YNiB2 [Amm2], on the lattice of YNiC2 by DFT-PBEsol -> density of states within about 0.2 eV of the Fermi level 0.710 states/eV per atom, mean Fermi velocity 2.511 10⁵ m/s
Nb2Ru2CN2 [Imm2, #44] by SG4 -> density of states within about 0.2 eV of the Fermi level 0.502 states/eV per atom
CaHfTiPt2 [I-4m2, #119] by rVV10 -> density of states within about 0.2 eV of the Fermi level 0.619 states/eV per atom
Sc2ZrMg [Pmmm, #47] by DFT-PBEsol (remark: doubtful: the average over energy may be far from the value at the Fermi level itself, and can even change the other way) -> density of states within about 0.2 eV of the Fermi level 1.538 states/eV per atom
scandium monogermanide (ScGe) [Cmcm, #63], +3% shear deformation between [001] and [100] by DFT-HSE06 -> density of states within about 0.2 eV of the Fermi level 0.389 states/eV per atom, mean Fermi velocity 5.853 10⁵ m/s, energy relative to the unstrained cell 5.667 meV/atom, shear stress 3.189 GPa
W2Si [I4/mcm, #140] by LDA (VWN) -> density of states within about 0.2 eV of the Fermi level 0.604 states/eV per atom
MoIrGe [F-43m] by DFT-r2SCAN -> density of states within about 0.2 eV of the Fermi level 0.779 states/eV per atom, mean Fermi velocity 3.606 10⁵ m/s, Drude plasma energy (mean over directions) 4.564 eV, resistivity times mean free path, ρλ (mean over directions) 9.614 10⁻¹⁶ Ω m²
WC-type molybdenum phosphide, +3% shear deformation between [0001] and [11-20] by WC -> density of states within about 0.2 eV of the Fermi level 0.406 states/eV per atom, mean Fermi velocity 6.011 10⁵ m/s
Hf4In2CO [P-3m1, #164], in the Ti4In2CO lattice by r2SCAN+SOC -> density of states within about 0.2 eV of the Fermi level 0.388 states/eV per atom
TaMoSi [P-62m, #189] by DFT-r2SCAN -> density of states within about 0.2 eV of the Fermi level 0.322 states/eV per atom
MnCo2FeN [P4/mmm] by r2SCAN+rVV10 -> density of states within about 0.2 eV of the Fermi level 0.584 states/eV per atom, spin polarisation near the Fermi level -59.41 %, largest spin moment on one atom 3.207 μB
MnFeSi8 [Cmmm, #65] by DFT (LDA) -> density of states within about 0.2 eV of the Fermi level 0.507 states/eV per atom
NiCuTe [F-43m], at 5 GPa by MS2 -> density of states within about 0.2 eV of the Fermi level 0.481 states/eV per atom, mean Fermi velocity 6.421 10⁵ m/s
HfZr3Pt2N2 [P3m1] by DFT-PBEsol -> density of states within about 0.2 eV of the Fermi level 0.787 states/eV per atom, shear modulus (Hill average) 58.86 GPa, Young's modulus (Hill average) 160.7 GPa, elastic constant C11 237.8 GPa, elastic constant C12 153.8 GPa, elastic constant C13 177.3 GPa
LuCoSi [P4/nmm, #129] by DFT-PBEsol -> density of states within about 0.2 eV of the Fermi level 0.760 states/eV per atom, shear modulus (Hill average) 66.69 GPa, Young's modulus (Hill average) 168.4 GPa, elastic constant C11 205.2 GPa, elastic constant C12 68.98 GPa, elastic constant C13 95.29 GPa
LaRu2Si2N [I4/mmm, #139], uniaxial [110] strain of +3%, laterally clamped by HSE12s -> density of states within about 0.2 eV of the Fermi level 0.130 states/eV per atom, energy relative to the unstrained cell 12.84 meV/atom, uniaxial stress, positive in tension 8.452 GPa
hafnium monoboride (HfB) [Cmcm, #63] by AM05 -> density of states within about 0.2 eV of the Fermi level 0.534 states/eV per atom, mean Fermi velocity 4.198 10⁵ m/s
CuP [Cmcm, #63] by rev-vdW-DF2 (remark: doubtful) -> density of states within about 0.2 eV of the Fermi level 0.410 states/eV per atom, mean Fermi velocity 7.127 10⁵ m/s
MgCu2Al3 [P4/mmm, #123] by WC -> density of states within about 0.2 eV of the Fermi level 0.301 states/eV per atom
NbNi2Zn3 [P4/mmm] by DFT-r2SCAN -> density of states within about 0.2 eV of the Fermi level 0.482 states/eV per atom, Drude plasma energy (mean over directions) 5.207 eV, Drude plasma energy (in the basal plane) 5.468 eV, Drude plasma energy (along c) 4.644 eV, resistivity times mean free path, ρλ (mean over directions) 10.27 10⁻¹⁶ Ω m², resistivity times mean free path, ρλ (in the basal plane) 8.997 10⁻¹⁶ Ω m²
ZrPt2SSe5 [P3m1, #156] by LDA (VWN) -> density of states within about 0.2 eV of the Fermi level 0.134 states/eV per atom
Sc2SeI4 [I4/mmm, #139], in the Tl2SeI4 lattice by DFT (LDA) -> density of states within about 0.2 eV of the Fermi level 2.852 states/eV per atom
ZrZnAg2 [I-4m2, #119] by DFT-PBEsol -> density of states within about 0.2 eV of the Fermi level 0.391 states/eV per atom, mean Fermi velocity 4.701 10⁵ m/s, shear modulus (Hill average) 35.88 GPa, Young's modulus (Hill average) 98.23 GPa, Drude plasma energy (mean over directions) 3.824 eV, resistivity times mean free path, ρλ (mean over directions) 17.27 10⁻¹⁶ Ω m²
AlZn3 [R-3m] by DFT-HSE06 (remark: doubtful: it relaxed to a cell whose proportions differ from the given one's by over 8%) -> density of states within about 0.2 eV of the Fermi level 0.244 states/eV per atom, mean Fermi velocity 15.34 10⁵ m/s
ZrMoRu [I4mm] by r2SCAN+SOC -> density of states within about 0.2 eV of the Fermi level 0.852 states/eV per atom, mean Fermi velocity 3.431 10⁵ m/s
V3Cu5 [Amm2, #38] by r2SCAN+D3(BJ) (remark: doubtful) -> density of states within about 0.2 eV of the Fermi level 0.589 states/eV per atom, spin polarisation near the Fermi level 2.46 %, largest spin moment on one atom 2.076 μB
TiNbCN [Pmm2, #25] by HISS -> density of states within about 0.2 eV of the Fermi level 0.417 states/eV per atom, mean Fermi velocity 3.678 10⁵ m/s
Fe2Co [I4/mmm, #139], 8 GPa by r2SCAN+rVV10 -> density of states within about 0.2 eV of the Fermi level 0.374 states/eV per atom, mean Fermi velocity 5.762 10⁵ m/s, spin polarisation near the Fermi level -26.53 %, largest spin moment on one atom 2.882 μB
ordered LaP0.25As0.25Sb0.5 [P2/m, #10] by DFT (LDA) -> density of states within about 0.2 eV of the Fermi level 0.157 states/eV per atom
Y5AsSb4 [I4/mmm] by DFT-r2SCAN -> density of states within about 0.2 eV of the Fermi level 0.094 states/eV per atom
NbIr5 [Cmmm, #65] by DFT-HSE06 -> density of states within about 0.2 eV of the Fermi level 0.394 states/eV per atom
La2PdCuGe2 [P-6m2], at 6 GPa by DFT-PBEsol -> density of states within about 0.2 eV of the Fermi level 0.722 states/eV per atom